Calculated properties

We ran PBEsol on Pt_Au in Zr4AuSnC2 [P-6m2] (1 out of 4) and found that its N(E) within ~0.4 eV of E_F is 0.511 states/eV per atom.

When RbKPtTe2 [Imm2] is calculated with SOGGA11 (remark: doubtful), the directionally averaged hole effective mass (harmonic mean) is 1.137 m_0.

We ran PET-OMAD-S (machine-learned potential) on Sn3InGe11C3 [P1] (close pair) (remark: doubtful: the cells may differ in a second way, such as a distortion that only some of them made, so their differences needn't come from the stated change) and found that its E_int of the pair (< 0 for attraction) is -1.114 eV.

We ran optPBE-vdW on Mo3Ga4 [Immm] (remark: doubtful: it includes the strain energy of another functional's geometry) and found that its enthalpy of formation is 0.1 eV per atom.